## C4F4S3 (P-1)
HSE06+D3(BJ) results
lowest optical phonon at the zone centre (negative if imaginary): 29.07 cm⁻¹

## AuCa2O2Cl (R-3m), ε_biax = +1% in the (0001) plane
rSCAN results
energy relative to the unstrained cell: 1.338 meV/atom
mean in-plane stress, positive in tension: 1.285 GPa

## Zn4RhIrSr2 (Amm2)
DFT-r2SCAN results
lattice constant a: 7.368 Å
lattice constant b: 4.182 Å
lattice constant c: 11.06 Å
density: 7.131 g/cm³
mean distance to the nearest neighbour: 2.682 Å
shortest distance from Ir to its first shell of neighbours: 2.546 Å

## RhCo7 (Fm-3m), +4.5% biaxial strain in the (001) plane
PET-OMat-S (machine-learned potential) results
volume: 11.7 Å³/atom